Compound; System; Theory; Remark; Longest Ru-P bond length within the adsorbate [Å]; Longest F-P bond length within the adsorbate [Å]; Ru-H bond length within the adsorbate [Å]
RuH2(PF3)4 adsorbed on Al-terminated RuAl(100) precovered with 4.3 C2H5 per nm²; 1.61 nm² cell; rev-vdW-DF2; "an adsorbed state may be short-lived; only a state on top of the layer, and a chemisorbed one may have been missed"; 2.26; 1.58; 1.65